Formula	Symmetry	Functional	ε(0)
C$_5$H$_4$MnN$_2$O$_5$	P2$_1$, No. 4	r2SCAN+rVV10 and HSE06	4.8
TmP5	P21/m	r²SCAN	13.7
Sn$_2$Sr$_3$O$_7$	I4/mmm, No. 139	r²SCAN	25.3
SrCuCrS3	P21/m	r2SCAN and HSE06	13.3
YOF	Pnma	r²SCAN	13.2
ScInP$_2$O$_8$	I-4m2, No. 119	r²SCAN	10.1
C$_4$H$_{14}$Cl$_2$NO$_8$Sm	P2$_1$, No. 4	r2SCAN and r2SCAN+rVV10	5.5
antifluorite Li2Se	Fm-3m	r²SCAN	7.6
ZnIr2Se4	Fd-3m	r²SCAN	13.6
Mg$_2$Ba$_2$B$_2$TeO$_{10}$	Cmce, No. 64	r²SCAN	10.8
Cs2KNiF6	I4/mmm	r2SCAN+U and HSE06	6.1
vanadium(IV) carbonate (V(CO$_3$)$_2$)	P2$_1$/c, No. 14	r2SCAN+U and HSE06	14.6
WYBa$_2$O$_6$	C2/m, No. 12	r2SCAN+U and HSE06	29.7
K3AuSn4	Pmmn	r²SCAN	16.0
manganese(II) metaphosphate (MnP$_2$O$_6$)	C2/c, No. 15	r2SCAN+U and HSE06	6.3
UH12C8O6	P-1	r2SCAN and r2SCAN+rVV10	4.2